Within TASK on r²SCAN geometries, heavily doped InGaZnO4 (R3m) in which 1.4×10²¹ aluminum atoms per cm³ replace 11.1% of the indium atoms (crystal with Ga and Zn in separate layers, periodic array of neutral dopants, at the undoped r2SCAN lattice, no spin-orbit coupling) (remark: not checked against measurements) is found to have a number of itinerant carriers in the host bands per dopant of 0.00.
Within rev-vdW-DF2, the surface dissociation step CH2CHCC* + * → CHCHCC* + H* on Al/Ir-terminated IrAl(110) (remark: not checked against measurements) is found to have an energy of reaction with all species adsorbed separately of -0.33 eV.
Within scalar-relativistic ωB97M-V, an isolated pair of neutral Al and Hg atoms (lowest electronic state found, relative to the separate atoms) (remark: not checked against measurements) is found to have an interaction energy ΔE_int at 2 Å of 1.836 eV, an interaction energy ΔE_int at 2.2 Å of 0.550 eV, an interaction energy ΔE_int at 2.4 Å of 0.004 eV and an interaction energy ΔE_int at 2.6 Å of -0.197 eV.
Within r2SCAN, a Mo atom occupying an Al lattice site (Mo_Al) in YAG (Y3Al5O12) (on the 16a site with 6 O neighbours at a mean 1.92 Å) is found to have a r_min(Mo–O), charge state q = 0 of 2.10 Å and a magnitude of the Mo displacement from its lattice site for defect charge 0 of 0.00 Å.
an isolated O⁰–As⁰ atom pair (lowest electronic state found, head-on collision, by centre-of-mass energy) was studied in scalar-relativistic PBE0 (remark: not checked against measurements), where its closest-approach distance at 1000 eV equals 0.4038 Å and its closest-approach distance at 3000 eV equals 0.2593 Å.
Within RPBE//rev-vdW-DF2, the reaction Ti(cyclo[CCHCHCHCHCH])(C6H6)* → Ti(C6H6)* + cyclo[CCHCHCHCHCH]* on N/Ti-terminated TiN(100) is found to have an E_TS − E_IS, with the adsorbed reactant as initial state of 0.74 eV.
N in an interstitial position (N_i) in monoclinic ZrO2 (#14) (charge 0, spin 1/2, about C1 symmetry, nucleus: Zr with 7 O at 2.10 to 2.32 Å and 1 N at 2.20 Å, 2.2 Å from the atom with the most spin) was studied in r²SCAN on HSE06 geometries (remark: this charge is never the stable one), where its quadrupole interaction constant eQV_zz/h for zirconium-91 equals 16.8 MHz and its local spin population from Voronoi analysis equals -0.004 electrons.
Within r²SCAN ΔSCF on r²SCAN+rVV10 geometries, an I atom (in I3Si; bonded to Si; one of 3 alike) of reacted SiI4 (split into I3Si (on O) and I (with no bond to the surface)) on amorphous Al2O3 with 7.2 OH per nm² (coverage 0.90 per nm²) (remark: its lab check passed, but had no case like this; one small patch, and a learned potential made the glass; the surface is metastable, as it has a lower form; other products may be lower) is found to have an I 3d5/2 BE (vs. E_vac of the adsorbate-free surface, one-point calibration to experiment) of 625.34 eV.